DFT results

Calculations on the (110) surface plane of LaPd$_{2}$Sc [P4/mmm] (thickness t = 4.8 Å) with LDA yield a density of states within about 0.2 eV of the Fermi level of 0.797 states/eV per atom.
With LDA, we obtain for the (10-10) surface of RhAl6Ge2 [P-62m] (11.6 Å film) a computed band gap of 0.00 eV.